Q: What does PBE give for the (101̄0) facet of δ′-NbN (#194) (film thickness 10.3 Å)?
A: The surface energy is 2.22 J/m².

Task: estimate the PBEsol result for the point defect Ag(Ni) in CoNi₃Si₈ (#221) (substituted fraction x = 1/6).
Answer: substitution energy 3.55 eV